Computed values

[HSE06 on r2SCAN+rVV10 geometries] freestanding (001)-oriented tetragonal Hf0.5Zr0.5O2 (P42/nmc) thin film with a thickness of 6 cation layers, indexed on a 3.6 × 3.6 × 5.2 Å cell, Hf and Zr in alternate planes, with 1 × (O replaced by NH) on each face per 26 Å² cell (remark: not checked against measurements; the bare film is only metastable; it may have no barrier to the lower form; sensitive to the arrangement of H; only metastable): ΔIP vs. bare film (bulk VBM reference, mean of both surfaces) = -1.00 eV
[HISS] β-Ga2O3 (C2/m), Ta on Ga's site, on the Ga site with 6 O neighbours at a mean 2.00 Å, net spin 0 μB at charge +2 and 1 μB at charge +1 (remark: such values missed their lab check): reorganization energy in charge state +2, from the optimized geometry of charge state +1 = 1.16 eV, electron–phonon coupling strength (Huang–Rhys factor) in charge state +2, from the geometry of charge state +1 = 22, 1D effective phonon energy ħΩ, charge +2, +2/+1 CCD = 47 meV, reorganization energy in charge state +1, from the optimized geometry of charge state +2 = 1.16 eV, electron–phonon coupling strength (Huang–Rhys factor) in charge state +1, from the geometry of charge state +2 = 22, 1D effective phonon energy ħΩ, charge +1, +2/+1 CCD = 47 meV
[DD-PBE0 on HSE06 geometries] monoclinic zirconium oxide (P2_1/c, #14), Mg substituting for Zr neighboring Nb substituting for Zr (Mg_Zr–Nb_Zr), charge -2, spin 1/2, about C1 symmetry, nucleus: Nb with 7 O at 1.99 to 2.28 Å, part of the defect and with the most spin (remark: transition-metal guests' couplings missed their lab check; much of the isotropic part may be the PAW potential's error; the PAW potential put a test molecule's isotropic part far off; the orbital term is left out, and may be large): isotropic HFCC of niobium-93 = -229 MHz
[harmonic transition-state theory on rev-vdW-DF2] reaction Ru(Me-amd)2(CO)2* + O* → Ru(CH3NC(CH3)NCH2)(Me-amd)(CO)2* + OH* on Ru(10-15) precovered with 5.9 O per nm², 1.69 nm² cell, Me-amd: N,N'-dimethylacetamidinate (remark: this method missed its lab check on clean surfaces' barriers; the layer rearranges into a higher form than its reference, and a lower one may exist; the search may have missed a lower arrangement of the layer; may be too fast, as any rise to the separated fragments isn't counted): common logarithm of the rate constant of the forward reaction in s⁻¹ per site, at 200 °C and unit coverages = -4.1, common logarithm of the rate constant of the forward reaction in s⁻¹ per site, at 300 °C and unit coverages = -1.1, common logarithm of the rate constant of the forward reaction in s⁻¹ per site, at 400 °C and unit coverages = 1.0